Simulation summary

crystal	space group	system	functional	remark	result
rutile SnO₂	P4₂/mnm, No. 136	Mo interstitial defect (Moᵢ)	DD-RSH-CAM	the guest may have taken a host atom's site; this charge state isn't settled	shortest Mo–O bond length, q = +6 1.73 angstrom; shortest Mo–O bond length, q = +5 1.82 angstrom; shortest Mo–O bond length, q = +4 1.87 angstrom
the gas-phase dissociative electron attachment e⁻ + RuI2 → RuI⁻ + I	-	-	B2GP-PLYP-D3(BJ)//ωB97X-D3(BJ)	not checked against measurements	thermochemical onset at 0 K 1.17 eV
OH-terminated m-HfO₂(-111) (terminal OH: 2.3 nm⁻², bridging OH: 2.3 nm⁻²)	-	intact adsorbed CO, at a coverage of 0.76/nm²	r2SCAN on r2SCAN+rVV10 geometries	-	vacuum level with the adsorbate relative to that of the adsorbate-free surface -0.29 eV
amorphous indium-zinc oxide (1:2 In:Zn)	-	O atom (bonded to 1 In and 3 Zn; 2.77 Å from the defect) at an O vacancy holding two H (charge 0; as two H on metals; the missing O was bonded to 2 In and 2 Zn; nearest metals Zn at 1.9 Å, In at 2.1 Å, In at 2.2 Å, Zn at 3.0 Å and Zn at 3.3 Å)	HSE06 on r2SCAN geometries	such values missed their lab check; a learned potential made the glass	C_Q(¹⁷O) 2.31 MHz
Cu3Au-type PdCu₃	-	structure optimized with r2SCAN	LAK	-	G/A (ballistic) across (001) 0.887 ×10¹⁵ S/m²; G/A (ballistic) across (110) 0.959 ×10¹⁵ S/m²; G/A (ballistic) across (111) 0.931 ×10¹⁵ S/m²
low-k organosilicate glass (SiCOH) with a 2:3 CH3:Si ratio (Si₂₇C₁₈O₄₅H₅₄ supercell)	-	reaction Si-CH3 + H2 → Si-H + CH4 of one molecule with one Si-CH3 bond, one bond selected for low E_product, r = 1.84 Å, θ(Si–C–X) = 107°/112°/113°, nearest neighbors of attacked Si: 3 O and 1 C, of leaving C: 3 H and 1 Si	PBE0-D3(BJ) on r2SCAN+rVV10 geometries	the glass is a bond-switching model	calculated band gap E_g at Γ of the pristine host (no molecule present) 7.91 eV; calculated Γ-point band gap of the supercell in the pre-reaction complex 7.96 eV; calculated Γ-point band gap of the cell at the transition state 6.33 eV; calculated zone-center band gap of the reacted supercell 7.95 eV
Ta	Im-3m, No. 229	[1-11] step on the (110) surface, vicinal (4 3 -1), 9.4 Å terraces, step height 1 ML, no reconstruction, Ta site with CN = 8 for r_cut = 3.41 Å	DFT-PBEsol	-	outward displacement from the bulk position normal to the vicinal surface -0.21 angstrom; mean bond strain with respect to the bulk crystal -3.2 %; ε_d − E_F (occupied states only) -1.52 eV
interstitial H near the interface of amorphous Al2O3 on amorphous SiO2	-	3.6 Å into the amorphous SiO2 from interface 2, bonded to 1 O at charge +1, bonded to 1 Si at charge -1	TASK	one site in one model; a lower state of another sort isn't counted; the same calculation in HSE06 missed its lab check	Hubbard U of the defect level, U_eff, with q = 0 as the middle charge state -1.27 eV
amorphous indium-zinc oxide (1:1 In:Zn)	-	In atom (neighbours O at 2.03, 2.11, 2.15, 2.27, 2.44 and 2.52 Å; nearest metal Zn at 3.27 Å; 2.04 Å from the defect) at an O vacancy (charge +2; the missing O was bonded to 3 In and 2 Zn; nearest metals In at 2.0 Å, In at 2.4 Å, Zn at 2.5 Å, Zn at 2.7 Å and In at 2.7 Å)	DFT-r2SCAN	not checked against measurements; a learned potential made the glass; without the cell's charged background, about 0.2 eV higher per unit of positive charge; with the core hole its sign may differ	initial-state ΔBE(In 1s) vs. the In mean in the defect-free film 0.26 eV; initial-state contribution to the In 1s binding energy shift, referenced to the same atom with no defect present 0.39 eV
F⁻ formation from gas-phase BrF by electron attachment with loss of atomic Br	-	-	PBE0-D3(BJ)//ωB97X-D3(BJ)	not checked against measurements	thermochemical onset at 0 K -0.76 eV
silicon (001) (clean, 2x1 reconstruction)	-	band of the antisymmetric N-H stretch of NH2 bonded to Si (one mode per cell) at the reacting site after the step NH3(g) → NH2* + H* (at the two atoms of one dimer (bare Si and bare Si)), A_cell = 2.4 nm²	rev-vdW-DF2	the product may have lower forms	avg. bond length (stretching bonds) 1.020 angstrom
pristine Cu(100)	-	ordered monolayer of the phosphonic acid C6H7O3P (R-PO(OH)2 → RPO3H* + ½ H2, R = phenyl)	BEEF-vdW on rev-vdW-DF2 geometries	not checked against measurements; a small difference, which magnifies errors; at one density or more, a proton has passed between the heads, so the equation gives their average form	reaction energy per additional molecule as coverage goes from 4.51 to 5.26 nm⁻² (negative if favourable) 2.3 eV
gas-phase decomposition of the Fe(PF₃)₃⁻ anion to PF₃⁻ and neutral Fe(PF₃)₂	-	-	ωB97M-V//ωB97X-D3(BJ)	not checked against measurements; a ground state's spin is unsure	dissociation energy at 0 K 3.67 eV
perovskite SrTiO3 with 1 Ga for Ti and 1 F for O in 4 formula units	-	lowest arrangement found, stress-free, space group Pm, pseudocubic axes a ≤ b ≤ c	DFT (LDA)	not checked against measurements; omits the quantum motion that keeps real SrTiO3 non-polar; includes local shifts around the defects	mean polar displacement Δ_Ti along a 0.011 angstrom; average polar displacement of Ti along b 0.000 angstrom; mean Ti polar displacement ⟨u_c⟩ 0.082 angstrom
interstitial Cl atom beneath the tetragonal MoSi₂(112) surface with Si termination	-	1.2 Cl nm⁻², minimum-energy subsurface site no deeper than 2.15 Å	rev-vdW-DF2	this method missed its lab check on pure metals; a host atom moved far off its site; metastable, as a structure with a displaced host atom lies over 1 eV lower	reaction energy for HCl(g) → Cl(absorbed) + ½ H₂(g) (negative if exothermic) 6.61 eV; ΔE relative to on-surface Cl 8.12 eV
gas-phase dissociative electron attachment e⁻ + ZrEtCl → ZrEt + Cl⁻	-	-	CCSD(T)//ωB97X-D3(BJ)	not checked against measurements; a ground state's spin is unsure	thermochemical onset at 0 K 1.65 eV